An O atom (neighbours Ga at 1.85 Å (which has 4 O), Ga at 1.86 Å (4 O), Zn at 2.00 Å (4 O); 2.83 Å from the defect) at an O vacancy (charge +2; the missing O was bonded to 1 In and 2 Ga; nearest metals In at 2.1 Å, Ga at 2.6 Å, Ga at 2.7 Å, Ga at 2.8 Å and Zn at 3.0 Å) in amorphous InGaZnO₄ (spectral broadening 1 eV, measured ZnO peak used as the energy calibration standard) was studied in r2SCAN with a full core hole (remark: not checked against measurements; a learned potential made the glass; includes a lasting rearrangement of the glass), where its O K-edge σ_abs at peak 1 of 3 equals 1.14 Mb, its cross section at the 2nd of 3 maxima in the O K-edge NEXAFS equals 0.58 Mb and its O K-edge XANES peak cross-section (peak 3 of 3) equals 0.38 Mb.